compound & system & method & remark & result \\
\hline
4H-SiC & carbon–hydrogen defect pair (C$_{Si}$–H$_{i}$), 4H, q = +1, Si site (4 × C at 1.88–1.89 Å) & DFT (r2SCAN) & - & Bader charge of Si (mean over 3 atoms 3.3 Å from the defect's centre) 2.72 e \\
the reaction CH2NCH* → CH2N* + CH* on Si-terminated tetragonal WSi2(112) & - & harmonic transition-state theory on RPBE//rev-vdW-DF2 & the barrier may be too low, as DFT didn't follow the whole path & log10 of the forward rate constant in s⁻¹ (200 °C) -4.9; log10 of the forward rate constant in s⁻¹ (300 °C) -1.8; log10 of the forward rate constant in s⁻¹ (400 °C) 0.4 \\
gas-phase dissociation SiMe3(NEt2) → SiMe2(NEt2) + CH3 & - & r2SCAN-D4//ωB97X-D3(BJ) & not checked against measurements & bond dissociation energy at 0 K 3.52 eV \\
MoOBr4 adsorbed on Mo/N-terminated β-Mo2N(001) & - & r2SCAN+rVV10//rev-vdW-DF2 & the same calculation in rev-vdW-DF2 missed its lab check on binding energies & harmonic free energy of adsorption at 10 Pa (200 °C) -5.72 eV; harmonic free energy of adsorption at 10 Pa (300 °C) -5.43 eV; harmonic free energy of adsorption at 10 Pa (400 °C) -5.15 eV \\
polar orthorhombic Hf$_{0.5}$Zr$_{0.5}$O$_{2}$ with Ti substituting for 9.38% of the cations & σ = 0, Zr$_{15}$Hf$_{14}$Ti$_{3}$O$_{64}$ SQS (one configuration), homogeneous P reversal through Pbcm, O anions traversing the metal planes & r2SCAN+rVV10 & not checked against measurements & switching barrier 130.4 meV per formula unit; energy of the reversed state relative to the start, with the dopants left in place 1.5 meV per formula unit; spontaneous polarization (half the charge switched along c) 71.3 μC/cm² \\
surface-chlorinated monoclinic HfO$_{2}$($\bar{1}$11) (Cl coverage: 9.2 atoms/nm²) & reaction Hf* + 4 Cl* + HI(g) → Hf vacancy + HfCl3I(g) + HCl(g) at a top Hf atom (originally bonded to 4 O and 3 Cl), 1.31 nm² surface cell & r2SCAN+rVV10 & this method missed its lab check on which materials etch; includes the strain of a crowded layer; may include a rearrangement of the surface & overall reaction energy per atom removed 1.65 eV \\
undoped tetragonal Hf$_{0.75}$Zr$_{0.25}$O$_{2}$ (P42/nmc) with charge-uncompensated vacancies on 1.56% of O sites & σ = 0, single SQS configuration, Hf$_{24}$Zr$_{8}$O$_{63}$ & DFT (LDA) & the same calculation in r2SCAN+rVV10 missed its lab check; functionals disagree widely & mean static permittivity (at fixed strain) 52.0; lowest principal static permittivity (at fixed strain) 18.8; middle principal static permittivity (at fixed strain) 67.5; highest principal static permittivity (at fixed strain) 69.7 \\
amorphous multicomponent oxide with In, Ga and Zn cations in a mole ratio of 4:2:3 & In atom (with a share of the trapped electrons; neighbours O at 2.11, 2.11 and 2.23 Å; nearest metal In at 2.80 Å; 2.76 Å from the defect) at interstitial H (charge -1; as a hydroxyl; nearest metals In at 2.6 Å, In at 2.7 Å, In at 2.8 Å, In at 2.8 Å and Zn at 3.1 Å) & HSE06 ΔSCF on r2SCAN geometries & not checked against measurements; a learned potential made the glass; it may ionize in a larger cell; metals trap two of the electrons, and in HSE06 such forms are almost never as stable as charge +1; includes a lasting rearrangement of the glass; without the cell's charged background, about 0.2 eV higher per unit of positive charge & core-level In 3d binding-energy shift (relative to its element's mean in the defect-free film) -0.41 eV \\
the reaction CH3C(CH3)NH* → CH3C(CH3)N* + H* on N/Ti-terminated TiN(100) & - & RPBE//rev-vdW-DF2 & - & activation barrier from the adsorbed reactant 1.05 eV; energy of the transition state relative to the gas-phase reactant 0.78 eV \\
gas-phase ligand exchange between NbCl$_{5}$ and BH$_{3}$ to form NbHCl$_{4}$ and BH$_{2}$Cl & - & ωB97X-D3(BJ) & - & reaction entropy at 298 K and 1 bar 28.2 J/(mol K); zero-point contribution to the reaction enthalpy 3.7 kJ/mol \\
amorphous SiO$_{2}$ (OH/Si = 1/6, modeled as Si$_{36}$O$_{75}$H$_{6}$) & one CO2 molecule, min.-energy site, 1 cell, d(center–nearest atom) = 2.92 Å in pristine glass, min. contact d(O···H) = 2.23 Å & rev-vdW-DF2 on r2SCAN+rVV10 geometries & not checked against measurements; the glass is a bond-switching model & solution energy (from the free gas, negative if bound) -0.51 eV \\
Σ5 (310)[001] symmetric tilt coincidence-site-lattice boundary in CsCl-type RuAl with Mo occupying the Ru site & replacing Ru at the most open boundary site, coverage of one solute atom per 0.84 nm² & DFT (r2SCAN) & not checked against measurements & segregation energy from a substitutional site in bulk RuAl (negative if bound) -1.17 eV \\
a free-standing (100) film of 6 cation layers cut from antipolar orthorhombic (Pbca) ZrO2 & indexed on a 10.1 × 5.3 × 5.1 Å cell, with 3 H2O taken up on each face per 27 Å² cell & r2SCAN+rVV10 & not checked against measurements & mean bond length of O bound to 4 cations (at the surface) 2.18 Å; mean Bader charge of O bound to 4 cations (at the surface) -1.35 e; mean bond length of OH bound to 1 cation (at the surface) 2.03 Å; mean Bader charge of OH bound to 1 cation (at the surface) -0.66 e; mean bond length of OH bound to 2 cations (at the surface) 2.16 Å; mean Bader charge of OH bound to 2 cations (at the surface) -0.69 e \\
GaN & gallium on the nitrogen site, net spin moment: 3 μB for charge +1, 2 μB for charge 0 & DD-r2SCAN & - & mass-weighted displacement ΔQ between the charge states (+1/0) 1.68 amu^½ Å; largest displacement of an atom between the charge states (+1/0) 0.10 Å \\
a-C:H with 36 at.% H (modeled as C$_{96}$H$_{54}$) & one CH4 molecule, closest guest–host pair H···H at 1.74 Å, in one cell's bottleneck centred 1.65 Å from the nearest atom of the glass without the guest & r2SCAN on r2SCAN+rVV10 geometries & not checked against measurements; the glass is a bond-switching model & barrier to permeation (highest point of the easiest path through the glass, relative to the free gas) 2.44 eV; barrier to diffusion (highest point of the easiest path through the glass, relative to the lowest site) 2.57 eV \\
3C-SiC crystal (F-43m) with 1.8×10²¹ arsenic atoms per cubic centimeter incorporated on 3.7% of its silicon sites & neutral dopants in a periodic supercell, undoped r2SCAN lattice parameters, without SOC & HSE06 on r2SCAN geometries & this method missed its lab check & optical effective mass (undoped host with as many electrons in rigid bands) 0.371 m_e; unscreened plasma energy (undoped host with as many electrons in rigid bands) 2.58 eV \\
Ru at the Σ17 (530)[001] symmetric tilt boundary in bcc Mo & solute coverage of one atom per 0.87 nm² & DFT (r2SCAN) & only its sign was checked against measurements & Rice-Wang change in the work of separation per solute atom (negative if embrittling) (solute at its most stable site on either fracture surface) 0.15 eV; change in the work of separation per area (solute at its most stable site on either fracture surface) 0.03 J/m² \\
bare Cu(111) & ordered monolayer of C6H6O (R-OH → RO* + ½ H2, R = phenyl), 3.64 molecules per nm², 1 per cell & rev-vdW-DF2 & - & mean number of bonds to the surface 2 per molecule; mean bond length from the molecule's O to the surface's Cu 2.02 Å \\
OSG (SiCOH) with two methyl groups per three Si atoms (modeled as Si$_{27}$C$_{18}$O$_{45}$H$_{54}$) & reaction Si-CH3 + CH3OH → Si-OCH3 + CH4 of one molecule with one Si-CH3 bond, for one 1.83 Å Si–C bond selected for low transition-state energy, attacked Si coordinated by 3 O and 1 C, leaving C by 3 H and 1 Si, at 111°, 111° and 111° to the breaking bond & rev-vdW-DF2 on r2SCAN+rVV10 geometries & barely checked against measurements; the glass is a bond-switching model; probably about 0.2 eV too low, to judge by coupled cluster on molecules & transition-state energy (relative to the free gas and the empty glass) 1.50 eV; activation barrier (from the molecule's lowest state beside the bond) 1.97 eV \\
borophosphosilicate glass with three B and two P to 14 Si (modelled as Si28B6P4O75) & reaction P=O + HF → P(F)-OH of one molecule with one P=O bond, at one 1.45 Å bond picked as typical, with the attacked P bonded to O at 1.45, O at 1.54, O at 1.57 and O at 1.60 Å, and the double bond's O to 1 P & rev-vdW-DF2 on r2SCAN+rVV10 geometries & the same calculation in r2SCAN+rVV10 missed its lab check on reaction energies; the glass is a bond-switching model & reaction energy (from the free gas and the empty glass, negative if favourable) -0.06 eV \\
(10$\bar{1}$4)-oriented NiCl$_{2}$ surface & reaction Ni* + THF(g) → Ni(THF)* at a top Ni atom (originally bonded to 5 Cl), 1.44 nm² surface cell & RPBE//r2SCAN+rVV10 & not checked against measurements & reaction energy of the ligand's uptake -0.14 eV \\
hydrolysis of the Si-Si bond in SiH(SiH$_{3}$)F-SiH$_{3}$ (a cluster model of silicon) in aqueous solution & associative mechanism in pure water, 3 extra explicit H2O, alternative to the lowest-energy path found & LC-ωPBE-D3(BJ)/SMD//B3LYP-D4 & this method missed its lab check & Gibbs energy barrier at 25 °C (largest rise from the reactants or any minimum reached first) 108.9 kJ/mol \\
bilayer van der Waals heterostructure of PtSe$_{2}$ on HfSe$_{2}$ with parallel AbC BcA stacking & stacking listed bottom to top, anions in uppercase, layers strained to a common in-plane lattice constant & r2SCAN+rVV10 & not checked against measurements & valence band maximum relative to the vacuum above (at Γ) -5.846 eV; share of the valence band maximum on layer 1 from the bottom 95 %; share of the valence band maximum on layer 2 from the bottom 5 %; conduction band minimum relative to the vacuum above (at M) -5.033 eV; share of the conduction band minimum on layer 1 from the bottom 99 %; share of the conduction band minimum on layer 2 from the bottom 1 % \\
amorphous multicomponent oxide with In, Ga and Zn cations in a mole ratio of 1:1:4 & O atom (bonded to 1 In, 1 Ga and 1 Zn; 2.72 Å from the defect) at interstitial H (charge -1; as H on metal; nearest metals Zn at 1.6 Å, Zn at 1.7 Å, Zn at 2.9 Å, Ga at 3.2 Å and In at 3.5 Å) & DFT (r2SCAN) & such values missed their lab check; a learned potential made the glass; usually not the lowest form at this charge; includes a lasting rearrangement of the glass; the sign means little, as η is near 1 & quadrupole coupling C_Q of ¹⁷O 4.78 MHz; field-gradient asymmetry η 0.96 \\